Simulation summary

compound & space group & case & theory & remark & result \\
\hline
monoclinic Ga$_2$O$_3$ & - & phosphorus-on-gallium substitution (P$_{\mathrm{Ga}}$), charge +2, at a 4-fold site of Ga, Cs symmetry, local vibrational mode: the 2nd highest of 4 & HSE06 at r2SCAN's lattice & its lab check passed, but had no case like this & harmonic frequency ω 987 cm-1 \\
uncovered monoclinic ZrO$_2$ ($\bar{1}$11) & - & reaction Zr* + Hacnac(g) → Zr(acnac)* + H* (on O) (acnac = 4-iminopent-2-en-2-olate) at a top Zr atom (originally bonded to 6 O), 1.33 nm² cell & ωB97M-V//r2SCAN+rVV10 & not checked against measurements & ΔE of ligand uptake -2.55 eV \\
gaseous MoCl4(NH2) & - & name: amidotetrachloromolybdenum & ωB97M-V without VV10//ωB97X-D3(BJ) & not checked against measurements & isotropic static electronic polarizability 17.8 Å3 \\
β-Si3N4(0001) with 6.0 NH2 and 6.0 NH per nm² & - & band of the antisymmetric deformation of CH3 bonded to C (mixed with the umbrella of CH3 bonded to O; antisymmetric deformation of CH3 bonded to O; 5 modes per cell) at the reacting site after the step N-H* + Hf(MeCp)2Me(OMe) → N-Hf(MeCp)2(OMe)* + CH4, 1.5 nm² cell & PBEsol & such values missed their lab check in r2SCAN+rVV10; the product may have lower forms & mean harmonic wavenumber weighted by IR intensity 1407 cm-1 \\
oxygen-containing 70° asymmetric GB with boundary planes (10 $\bar{6}$ $\bar{4}$ 1) and (8 $\bar{6}$ $\bar{2}$ $\bar{9}$) in hcp ruthenium & - & lowest arrangement found, 7.94 solute atoms per nm² & r²SCAN & the solute changed the boundary's structure & minimum O-Ru distance 1.98 Å; mean net atomic charge of the O solutes from Bader analysis -0.97 e; mean Voronoi cell volume of solute O 11.7 Å3 \\
symmetric Σ11 (113)/[1$\bar{1}$0] tilt boundary in FCC Rh & - & - & r²SCAN & not checked against measurements & work of separation 4.86 J m-2 \\
wurtzite Al$_{0.67}$Sc$_{0.33}$N with oxygen substituted on 12.5% of anion sites and a compensating cation-vacancy concentration of 4.17% of cation sites & - & stress-free, one quasi-random Al30Sc16N42O6 cell & r²SCAN & not checked against measurements & a-axis length 3.273 Å; c-axis length 4.979 Å \\
sapphire (Al$_2$O$_3$) & - & fluorine–nitrogen defect pair (F$_{\mathrm{O}}$–N$_{\mathrm{O}}$), in its lowest form at each charge & DD-r2SCAN & not checked against measurements & relaxation volume of the defect with charge 0 3.8 Å3; rate of change of formation energy with (001) in-plane biaxial tensile strain at charge 0 -101 meV/%; dE_f/dε for uniaxial stress ∥ [100] (ε > 0 in tension, q = 0, min. over orientations) -61 meV/%; maximum ∂E$_{form}$/∂ε over orientations, uniaxial tension along [100] with lateral relaxation, charge state 0 -8 meV/% \\
amorphous form of InGaZnO$_4$ & - & Zn atom (bonded to 5 O; 2.49 Å from the defect) at interstitial H (charge -1; as a hydroxyl; nearest metals Zn at 2.4 Å, Zn at 2.5 Å, Zn at 2.6 Å, In at 2.6 Å and Ga at 2.8 Å) & r²SCAN & such values missed their lab check; a learned potential made the glass; it may ionize in a larger cell; metals trap two of the electrons, and in HSE06 such forms are almost never as stable as charge +1 & ⁶⁷Zn quadrupole coupling C_Q (eQV_zz/h) 14.3 MHz; EFG asymmetry parameter η 0.63 \\
Cl2 adsorbed on bare CoSi2(111), ending in a Si-Co-Si trilayer & - & coverage 0.91 per nm², reacted: split into 2 × Cl (on Co and Si), 1 Cl-Cl bond opened & vdW-DF2 & may include a relaxation of the slab itself & shortest adsorbate–surface Cl–Si distance 2.13 Å \\
HfO$_2$ in the tetragonal P42/nmc phase with 3.12% yttrium and 3.12% tantalum substitution on the cation sublattice & - & stress-free, one quasi-random Hf30YTaO64 cell & HSE06 on r2SCAN+rVV10 geometries & not checked against measurements & highest occupied level relative to that of the polar Pca2_1 phase, aligned at the anions -0.15 eV; conduction band minimum relative to that of the polar Pca21 phase (aligned at the anions) 0.13 eV \\
V_O in amorphous In-Zn-O (In:Zn = 1:5 at. ratio) & - & 150-atom sample no. 3 & HSE06 (relaxed in HSE06) & a learned potential made the glass; not checked against measurements; corrected for the glass's own relaxation; a lower path may be missing & long-range migration barrier from the lowest-energy site, charge state +2 1.32 eV \\
hydroxylated bixbyite Y$_2$O$_3$(111), with 3.1 bridging OH per nm², after replacing 3.1 OH per nm² by Cl & - & 1.94 nm² cell & HSE06//r2SCAN+rVV10 & - & highest occupied energy level in the top half of the slab with respect to vacuum -7.59 eV; local LUMO energy in the slab's upper half (vacuum level as zero) -2.03 eV \\
gas-phase dissociative electron attachment e⁻ + SiF(NHMe) → Si(NHMe)⁻ + F & - & - & PBE0-D3(BJ)//ωB97X-D3(BJ) & not checked against measurements; a ground state's spin is unsure & thermodynamic threshold energy at 0 K 5.96 eV \\
atomic oxygen adsorbate on unpassivated TiC(100) & - & coverage 0.82 per nm² & r2SCAN+rVV10 & - & deformation energy of the substrate 0.34 eV; interaction energy between the deformed adsorbate and the deformed surface -5.68 eV; dispersion component of the adsorption energy from the nonlocal correlation functional -0.09 eV; ΔZPE of adsorption 0.09 eV; highest normal-mode wavenumber of the adsorbate in the harmonic approximation 1077 cm-1 \\
amorphous In-Zn oxide (In:Zn = 2:1) & - & In atom (bonded to 5 O at 2.06 to 2.30 Å), defect-free, quenched sample 1 & r2SCAN with semicore states & such values missed their lab check, which had only other elements; a learned potential made the glass & ¹¹⁵In quadrupole coupling C_Q (eQV_zz/h) 184 MHz \\
SiH$_4$* on clean W$_2$N(001) (tetragonal, β-Mo$_2$N prototype) & - & coverage 0.68 per nm², reacted: split into SiH (on W) and 3 × H (on W), 3 Si-H bonds opened & r2SCAN+rVV10 & the surface is metastable, as it has a lower form & dispersion component of the adsorption energy from the nonlocal correlation functional -0.30 eV \\
tetragonal polymorph of HfO$_2$ (P42/nmc) with titanium replacing 6.25% of the host cations & - & clamped to the polar phase's (111) plane at -2% biaxial strain, in its own lowest orientation, one quasi-random Hf30Ti2O64 cell & r2SCAN+rVV10 & not checked against measurements; the tetragonal cell is distorted, and is tetragonal only on average & minimum pseudocubic lattice parameter 5.080 Å; intermediate-length cell edge in the pseudocubic setting 5.086 Å; max(a$_{pc}$, b$_{pc}$, c$_{pc}$) 5.248 Å \\
LaRh$_3$Si$_2$ & Imma & r2SCAN structure, axes c < a < b & r²SCAN & - & areal ballistic conductance for transport normal to the (111) plane 0.192 ×10¹⁵ S/m² \\
vapor-phase Co(CO)(NO) splitting into neutral Co(CO) and NO fragments & - & - & r2SCAN-D4//ωB97X-D3(BJ) & not checked against measurements & dissociation energy at 0 K 2.60 eV \\
gaseous Fe(C6H6) & - & name: (benzene)iron & r2SCAN-D4//ωB97X-D3(BJ) & not checked against measurements & vertical IP 6.29 eV; vertical electron affinity (VEA) 0.55 eV \\
Ga-Zn-O in the amorphous phase (Ga:Zn at. ratio 1:1) & - & O atom (bonded to 2 Ga and 2 Zn; 2.83 Å from the defect) at an O vacancy (charge 0; the missing O was bonded to 1 Ga and 3 Zn; nearest metals Ga at 1.6 Å, Zn at 1.8 Å, Zn at 2.5 Å, Zn at 2.7 Å and Ga at 3.6 Å) & r²SCAN & not checked against measurements; a learned potential made the glass; with the core hole its sign may differ & initial-state O 1s binding energy relative to the average for oxygen in the defect-free film -0.22 eV; defect-induced initial-state shift in the O 1s binding energy of the same atom -0.13 eV \\
interstitial O at the (112)[1-10] symmetric tilt grain boundary in θ-CuAl2 & - & 1.21 solute atoms per nm² & RPBE & not checked against measurements; may include another fault beside the boundary; a lower structure may exist & segregation energy at the most favorable site relative to the corresponding bulk CuAl$_2$ site, negative if segregating -0.23 eV \\
NbF$_4$···HF product complex formed by gas-phase abstraction from NbF$_5$ by atomic hydrogen & - & doublet & ωB97X-D3(BJ) & - & Nb-F internuclear distance for the bond broken in going from reactants to products 2.40 Å; Nb-F Mayer bond order (bond broken by the reaction) 0.20; H–F distance (bond formed in the reaction) 0.94 Å; MBO(H–F) for the bond formed during the reaction 0.90 \\
O adatom on CsCl-type RuAl(110), one per surface cell & - & 101 Å² surface cell & LAK + Boltzmann transport & the same calculation in r2SCAN missed its lab check on pure metals & surface diffuseness 1 − p (0 = fully specular) 0.587; excess resistivity × film thickness per surface, thick-film limit, mean over current directions 6.43 μΩ cm nm; dρ/d(1/t) per surface in the thick-film limit, J ∥ [001] 2.06 μΩ cm nm; dρ/d(1/t) per surface in the thick-film limit, J ∥ [1$\bar{1}$0] 10.81 μΩ cm nm; diffuse scattering cross-section per defect, σ$_{diff}$ 18.0 Å²; added resistivity × thickness versus the clean surface, scaled to one defect per nm² 1.98 μΩ cm nm \\
Ga_Si defect in the first atomic layer of Si-terminated t-MoSi$_2$(112) & - & - & BEEF-vdW on rescaled rev-vdW-DF2 geometries & the same calculation in rev-vdW-DF2 missed its lab check on pure metals & reaction energy of Ga-for-Si substitution by GaH$_3$ gas, with 3/2 H$_2$(g) and solid Si as by-products -1.69 eV; segregation energy E$_{seg}$ with respect to the same type of site at a depth of 4.4 Å (negative if this site is favoured) -1.03 eV \\
gas-phase reaction VCl3(OH) → VCl3 + OH & - & - & PBE0-D3(BJ) & not checked against measurements & enthalpy of bond dissociation at 298 K 340.0 kJ mol⁻¹; reaction entropy change at 298 K, 1 bar 148 J/(mol K) \\
oxygen at the Σ5 [001](210) symmetrical tilt grain boundary in fcc iridium & - & interstitial, 6.05 solute atoms per nm² & LAK + Landauer transport & the same calculation in r2SCAN missed its lab check on pure metals' clean boundaries; the solute changed the boundary's structure & added area-specific resistance vs. the undoped boundary 0.233 fΩ m²; resistance-area product 0.720 fΩ m²; average electron reflection coefficient 59.3 %; Landauer–Büttiker conductance per unit area 0.8230 ×10¹⁵ S/m² \\
CH$_3$NH on the Si-terminated PtSi(011) surface (axes b < a < c) & - & - & rev-vdW-DF2 & - & net adsorbate charge (Bader partitioning of the electron density) -0.68 e; adsorbate-induced work function change, one adsorbate per 1.58 nm² -0.35 eV; upper end of the adsorbate's harmonic vibrational spectrum 3446 cm-1 \\
amorphous SiO2 & - & reaction Si-O + NH3 → Si-NH2 + H-O of one molecule with one Si-O bond, at one 1.63 Å bond picked for a low transition state, with the attacked Si bonded to 4 O, and the leaving O to 2 Si at an angle of 143° to the bond & rev-vdW-DF2 on r2SCAN+rVV10 geometries & barely checked against measurements; a learned potential made the glass; other bonds change too; probably about 0.2 eV too low, to judge by coupled cluster on molecules; includes the molecule's move from another atom, where it may react more easily & E$_{act}$ with respect to the molecule's most favorable state next to the bond 0.99 eV \\
In-Ga-O in the amorphous phase (In:Ga at. ratio 1:5) & - & Ga atom (bonded to 5 O at 1.83 to 2.04 Å), defect-free, quenched sample 1 & LAK on r2SCAN geometries & such values missed their lab check; a learned potential made the glass & ⁷¹Ga C_Q -25.4 MHz \\
the gas-phase dissociative ionization e⁻ + Si(CH2SiMe3)F3 → SiF3 + CH2SiMe3⁺ (rearranged) + 2 e⁻ & - & - & B2GP-PLYP-D3(BJ)//ωB97X-D3(BJ) & not checked against measurements & thermodynamic threshold energy at 0 K 10.81 eV \\